Computed values

ordered PbS0.25Te0.75 (Pm); MACE-MPA-0 (machine-learned potential); formation energy from the elements: -0.44 eV/atom
Sn3Ge3SeS2Te3 (Cm); PET-OMat-S (machine-learned potential) (remark: doubtful: it includes the strain energy of another functional's geometry); formation energy from the elements: -0.24 eV/atom